Calculated properties

crystal & symmetry & method & result \\
\hline
monoclinic Cd1 Cu2 Pb1 S3 Se1 & Cm & r2SCAN & density 5.65 g/cm^3; energy relative to competing phases 104 meV atom⁻¹; atomization energy per atom 3.29 eV/atom; DOS at the Fermi level 0.19 per eV per atom \\
AgIn3As2Te2 & P-4m2 & r²SCAN+rVV10 & density 5.80 g/cm^3; energy relative to competing phases 10 meV atom⁻¹; atomization energy per atom 3.11 eV/atom \\